Ti₂NbCN₂ [I4/mmm] was studied in DFT-PBEsol, where its volume equals 9.9 Å³/atom.

Within DFT-PBEsol, Mg₄Te₃Se [Cm] is found to have a volume of 31.4 Å³/atom.